Within r2SCAN with HSE06 band edges, a hafnium-site vacancy in Hf<sub>3</sub>O<sub>3</sub>N<sub>2</sub> in Cm (2a site at x = 0.72, y = 0, z = 0.87, growth conditions giving the lowest defect formation energy) is found to have an E<sub>form</sub> (E<sub>F</sub> at midgap) of 5.93 eV.

Within r2SCAN meta-GGA, the (107) facet of Rh<sub>4</sub>Ce<sub>3</sub>Si<sub>4</sub> in Immm (top layer Rh, then Rh and Si) is found to have a WF of 3.7 eV.

Within r2SCAN+rVV10 with HSE06 band edges, S on O's site in Au2(SeO3)2(SeO4) in Cmc21 (site 8b at 0.08 0.04 0.18, in equilibrium with the phases into which the crystal would decompose) is found to have an E<sub>form</sub> (E<sub>F</sub> at midgap) of 6.81 eV.

A thulium-on-strontium substitution in celestine (SrSO<sub>4</sub>) in Pnma (growth conditions giving the lowest defect formation energy) was studied in r2SCAN with HSE06 band edges, where its E<sub>form</sub> (E<sub>F</sub> at midgap) equals 1.33 eV.

A calcium-on-gallium substitution neighboring a boron-on-gallium substitution in wurtzite GaN was studied in HSE06 hybrid DFT (remark: shallow levels aren't counted), where its most positive stable charge state equals 1 e and its most negative stable charge state equals -1 e.

Within r2SCAN meta-GGA, Ir and Ru on each other's sites in IrRu<sub>7</sub>O<sub>16</sub> in Immm (charge: 0) is found to have a ΔE for site exchange of a nearby atom pair of -0.01 eV.

A random alloy of Pt<sub>0.25</sub>Ni<sub>0.75</sub>Te<sub>2</sub> in P-3m1 was studied in r2SCAN+rVV10, where its average Pt–Te bond length equals 2.68 angstrom and its average Ni–Te bond length equals 2.59 angstrom.

The (100) surface of BiMnSnO6 in P42nm (ending in O over 2 O, BiMnSn, 2 O, O, O, 2 O, BiMnSn and 2 O) was studied in r2SCAN meta-GGA, where its surface formation energy equals 1.0 J m⁻².

Within HSE06 hybrid DFT, the (103) facet of Li<sub>2</sub>U<sub>3</sub>O<sub>15</sub>P<sub>2</sub> in I4<sub>1</sub>/amd (top layer O, then Li, UO<sub>3</sub> (out of U<sub>2</sub>O<sub>5</sub>), O, P, O, UO<sub>2</sub> (out of U<sub>2</sub>O<sub>5</sub>), O, OP and UO<sub>4</sub>, from the bulk band edges) is found to have an E<sub>vac</sub> − E<sub>VBM</sub> of 6.9 eV.

Within r2SCAN meta-GGA, the (010) facet of In<sub>3</sub>Hf<sub>2</sub>Mg in Cmmm (top layer MgIn, then Hf and, on the other side, top layer Hf, then In) is found to have an average surface energy of the two slab faces of 1.15 J m⁻² and an average isotropic surface stress (positive = tensile) of 2.4 N/m.

The (11-1) facet of Au<sub>2</sub>PdF<sub>8</sub> in P2<sub>1</sub>/c (top layer a half layer of F, then F (out of AuF), Au (out of AuF), a half layer of F and F, from the bulk band edges) was studied in HSE06 hybrid DFT, where its E<sub>vac</sub> − E<sub>VBM</sub> equals 9.8 eV.

A neutral O vacancy in HfSiO4 (zircon-type, charge 0) was studied in RPA+ on HSE06's orbitals (remark: this method missed its lab check), where its formation energy relative to ½ O<sub>2</sub>(g) equals 6.26 eV.

The (310) surface of Ca2Ni3O8 in C2/m (ending in O over O and Ni, from the bulk band edges) was studied in r2SCAN+U, where its E<sub>vac</sub> − E<sub>VBM</sub> equals 5.6 eV.

A random alloy of TiC0.233N0.767 in Fm-3m was studied in r2SCAN meta-GGA, where its V/N equals 10 Å³/atom.

An yttrium-site vacancy neighboring an oxygen-site vacancy in cubic Y<sub>2</sub>O<sub>3</sub> in Ia-3 was studied in HSE06 hybrid DFT, where its magnetic moment (q = -1) equals 0 μB, its magnetic moment (q = -2) equals 1 μB and its magnetic moment (q = -3) equals 0 μB.

The (110) surface of Y5Pt2Sb in I4/mcm (ending in half a plane of Y2Sb2 over 2 Y) was studied in r2SCAN meta-GGA, where its WF equals 3.1 eV.